Calculated properties

monoclinic O2Zr (space group P2_1/c, monoclinic), Te_O center, q = 0, 3-fold coordinated O site, host O–Zr bond lengths 2.05–2.16 Å / r2SCAN (remark: such values missed their lab check, which had only other elements) / initial-state Zr 3d binding-energy shift from the perfect crystal (one atom 2.6 Å from the defect's centre, the lower in value of 2 sorts there) -0.31 eV / initial-state Zr 3d binding-energy shift from the perfect crystal (one atom 2.6 Å from the defect's centre, the higher in value of 2 sorts there) -0.23 eV / initial-state Zr 3d binding-energy shift from the perfect crystal (one atom 2.8 Å from the defect's centre) 0.08 eV / initial-state Zr 3d binding-energy shift from the perfect crystal (one atom 2.9 Å from the defect's centre) 0.00 eV / initial-state Zr 3d binding-energy shift from the perfect crystal (one atom 3.2 Å from the defect's centre) 0.11 eV / initial-state Zr 3d binding-energy shift from the perfect crystal (one atom 3.4 Å from the defect's centre) 0.26 eV
HfO4Zr (space group Pc, monoclinic), nearest-neighbor V_O–Mg_Hf pair, 0 charge state, polar o-phase, Hf and Zr ordered on alternate (001) planes, O site with O–Hf = 2.04–2.13 Å (×2) and O–Zr = 2.17 Å (×1) / r2SCAN (remark: such values missed their lab check, which had only other elements) / initial-state Zr 3d binding-energy shift from the perfect crystal (one atom 3.2 Å from the defect's centre) 0.07 eV / initial-state Zr 3d binding-energy shift from the perfect crystal (one atom 5.5 Å from the defect's centre) 0.31 eV
zircon-type O4SiZr, V_Zr center, net charge -2 e / r2SCAN (remark: such values missed their lab check, which had only other elements) / initial-state Zr 3d binding-energy shift from the perfect crystal (one atom 3.5 Å from the defect's centre) -1.10 eV / initial-state Zr 3d binding-energy shift from the perfect crystal (one atom 3.6 Å from the defect's centre, the 3rd highest in value of 3 sorts there) -1.11 eV / initial-state Zr 3d binding-energy shift from the perfect crystal (one atom 3.6 Å from the defect's centre, the 2nd highest in value of 3 sorts there) -0.77 eV / initial-state Zr 3d binding-energy shift from the perfect crystal (one atom 3.6 Å from the defect's centre, the highest in value of 3 sorts there) -0.46 eV